Relaxed structures from a DFT study of these cases:
- the reaction Ga(Me2amd)* + F* + H(Me2amd)(g) → Ga(Me2amd)2* + HF(g) (Me2amd = N,N'-dimethylacetamidinate) at a top Ga atom (originally bonded to 6 F) on GaF3(01-12) at its sixfold site
- the reaction Ga(Me2amd)2* + F* → Ga vacancy + GaF(Me2amd)2(g) (Me2amd = N,N'-dimethylacetamidinate) at a top Ga atom (originally bonded to 6 F) on GaF3(01-12) at its sixfold site
- the reaction Ga* + 3 F* → Ga vacancy + GaF3(g) at a top Ga atom (originally bonded to 6 F) on GaF3(01-12) at its sixfold site
- the reaction Ga* + 3 F* + 2 H(Me2amd)(g) → Ga vacancy + GaF(Me2amd)2(g) + 2 HF(g) (Me2amd = N,N'-dimethylacetamidinate) at a top Ga atom (originally bonded to 6 F) on GaF3(01-12) at its sixfold site
- the vacancy left by removing a top Ga atom (originally bonded to 6 F) and 3 F on GaF3(01-12) at its sixfold site
- the etch reaction GaF3(s) + 2 H(Me2amd)(g) → GaF(Me2amd)2(g) + 2 HF(g) (Me2amd = N,N'-dimethylacetamidinate) of bulk GaF3 (R-3c)
- a top Ga atom (originally bonded to 6 F) carrying 1 Me2amd (the surface has 1 F fewer; Me2amd = N,N'-dimethylacetamidinate) on GaF3(01-12) at its sixfold site
- a top Ga atom (originally bonded to 6 F) carrying 2 Me2amd (the surface has 2 F fewer; Me2amd = N,N'-dimethylacetamidinate) on GaF3(01-12) at its sixfold site

They can include metastable forms and reference structures, such as a clean host or a free molecule. Learned potentials proposed many of the starting structures, and made any amorphous part.

A slab (C8F142Ga48H18N4), relaxed in r2SCAN+rVV10 with the first 56 atoms held:
220
Lattice="14.2072 0 0 0.9766 14.1736 0 0 0 30" pbc="T T F"
F 6.819 0.623 6
F 13.922 0.623 6
F 3.511 4.167 6.001
F 10.614 4.166 6
F 7.306 7.71 6
F 14.411 7.71 6
F 3.999 11.253 6
F 11.103 11.253 6
F 2.131 0.551 7.268
F 9.235 0.551 7.268
F 4.355 1.89 7.332
F 11.459 1.89 7.331
F 5.927 4.095 7.269
F 13.031 4.095 7.268
F 1.047 5.433 7.332
F 8.151 5.433 7.331
F 2.62 7.638 7.269
F 9.723 7.638 7.268
F 4.843 8.977 7.332
F 11.947 8.977 7.331
F 6.415 11.182 7.269
F 13.519 11.181 7.269
F 1.536 12.52 7.332
F 8.639 12.52 7.331
Ga 0.254 0.226 7.605
Ga 7.357 0.226 7.605
Ga 4.05 3.77 7.606
Ga 11.153 3.77 7.605
Ga 0.742 7.313 7.606
Ga 7.846 7.313 7.605
Ga 4.538 10.857 7.606
Ga 11.642 10.857 7.605
Ga 3.792 0.278 8.02
Ga 10.896 0.278 8.02
Ga 0.484 3.821 8.02
Ga 7.588 3.821 8.02
Ga 4.28 7.365 8.02
Ga 11.384 7.365 8.02
Ga 0.973 10.908 8.02
Ga 8.076 10.908 8.02
F 7.137 2.047 8.249
F 14.241 2.047 8.249
F 2.252 3.317 8.225
F 9.355 3.317 8.225
F 3.829 5.591 8.25
F 10.933 5.591 8.249
F 6.048 6.86 8.226
F 13.151 6.86 8.225
F 7.626 9.134 8.249
F 14.729 9.134 8.25
F 2.74 10.403 8.226
F 9.844 10.403 8.225
F 4.318 12.678 8.249
F 11.421 12.678 8.249
F 6.536 13.947 8.225
F 13.639 13.947 8.225
F 11.69 3.444 9.456
F 4.552 3.461 9.489
F 1.265 6.989 9.459
F 8.375 6.975 9.455
F 12.166 10.534 9.46
F 5.021 10.563 9.511
F 1.753 14.084 9.462
F 8.865 14.065 9.457
F 3.412 0.875 9.709
F 10.516 0.889 9.706
F 7.217 4.429 9.705
F 14.327 4.445 9.702
F 3.938 7.894 9.744
F 11.005 7.975 9.705
F 7.709 11.516 9.707
F 14.81 11.534 9.701
F 5.773 0.869 10.831
F 12.865 0.904 10.844
F 8.133 2.225 10.847
F 9.581 4.432 10.827
F 13.359 7.99 10.841
F 1.494 9.347 10.847
F 8.627 9.317 10.84
F 10.052 11.516 10.843
F 1.01 2.262 10.854
F 2.486 4.448 10.932
F 4.827 5.756 10.946
F 11.918 5.797 10.858
F 6.252 7.927 10.91
F 2.959 11.534 10.938
F 5.287 12.849 10.936
F 12.395 12.885 10.868
Ga 0.465 0.486 11.208
Ga 7.57 0.454 11.203
Ga 11.377 4.019 11.199
Ga 8.066 7.545 11.193
Ga 0.961 7.572 11.2
Ga 11.85 11.106 11.206
Ga 4.288 3.996 11.276
Ga 4.755 11.068 11.331
Ga 4.023 0.46 11.46
Ga 11.127 0.484 11.47
Ga 0.718 4.04 11.458
Ga 7.842 3.999 11.453
Ga 11.625 7.571 11.467
Ga 1.199 11.124 11.461
Ga 8.314 11.085 11.47
Ga 4.514 7.517 11.58
F 2.206 0.074 11.832
F 9.322 0.058 11.828
F 10.841 2.314 11.837
F 6.051 3.54 11.807
F 13.116 3.611 11.818
F 7.569 5.825 11.844
F 14.608 5.865 11.823
F 2.677 7.129 11.849
F 9.821 7.143 11.824
F 4.197 9.339 11.849
F 11.325 9.395 11.842
F 6.537 10.622 11.811
F 13.59 10.699 11.808
F 8.036 12.919 11.846
F 15.099 12.96 11.825
F 3.736 2.292 11.851
F 7.725 8.214 12.949
F 7.204 1.099 12.977
F 14.274 1.148 12.967
F 11.029 4.672 12.973
F 0.582 8.227 12.961
F 11.459 11.753 12.974
F 4.02 4.6 13.11
F 4.5 11.572 13.132
F 11.664 0.141 13.232
F 4.62 0.167 13.188
F 8.473 3.616 13.174
F 1.21 3.686 13.208
F 12.179 7.228 13.224
F 8.881 10.74 13.225
F 1.665 10.786 13.215
F 4.929 7.127 13.352
F 6.402 4.543 14.278
F 9.57 1.012 14.443
F 2.456 1.106 14.384
F 1.595 6.041 14.427
F 8.8 5.958 14.366
F 5.32 9.425 14.405
F 6.8 11.625 14.446
F 13.811 11.728 14.413
F 4.94 2.372 14.498
F 11.977 2.455 14.459
F 13.404 4.605 14.512
F 10.119 8.129 14.461
F 2.998 8.265 14.532
F 12.447 9.554 14.484
F 1.982 13.137 14.48
F 9.13 13.057 14.534
Ga 0.66 0.765 14.65
Ga 8.324 7.73 14.591
Ga 1.216 7.852 14.628
Ga 7.763 0.683 14.66
Ga 11.598 4.253 14.653
Ga 12.024 11.349 14.659
Ga 4.617 4.163 14.798
Ga 4.246 0.657 15.014
Ga 8.142 4.231 14.982
Ga 1.012 4.27 15.046
Ga 5 11.21 14.983
Ga 11.374 0.691 15.079
F 6.672 7.099 15.144
Ga 11.924 7.771 15.078
Ga 8.532 11.267 15.075
Ga 1.385 11.365 15.055
F 2.796 3.751 15.201
F 4.683 13.062 15.191
F 13.774 7.33 15.335
F 3.148 10.847 15.289
F 6.133 0.251 15.411
F 13.227 0.302 15.379
F 7.662 2.383 15.408
F 9.97 3.773 15.362
F 11.44 5.92 15.433
Ga 4.895 7.877 15.366
F 8.106 9.364 15.423
F 0.887 9.505 15.402
F 10.4 10.862 15.373
F 11.877 13.016 15.446
F 0.504 2.424 15.452
N 3.765 6.728 16.527
N 4.833 4.682 16.602
F 7.845 4.862 16.598
F 3.844 1.121 16.665
F 11.01 1.261 16.688
F 0.812 4.867 16.693
F 11.586 8.29 16.712
F 8.254 11.729 16.747
F 1.024 11.89 16.69
H 2.817 8.611 16.753
H 6.116 3.049 16.854
N 5.288 10.946 16.878
N 5.724 8.654 17.026
H 1.776 7.201 17.122
C 4.048 5.595 17.165
C 2.792 7.615 17.189
H 4.123 12.624 17.333
C 5.388 3.601 17.438
H 6.258 6.637 17.355
C 5.823 9.897 17.493
H 5.846 12.862 17.648
C 5.026 12.141 17.696
H 4.62 2.899 17.757
C 6.428 7.615 17.789
H 7.512 7.766 17.777
H 3.015 7.747 18.248
H 5.922 4.025 18.288
H 2.378 5.432 18.447
C 3.464 5.346 18.521
H 4.844 11.864 18.732
H 6.105 7.592 18.833
H 7.502 9.557 18.763
C 6.574 10.123 18.779
H 3.698 4.354 18.884
H 6.833 11.167 18.897
H 3.815 6.082 19.247
H 5.999 9.789 19.647
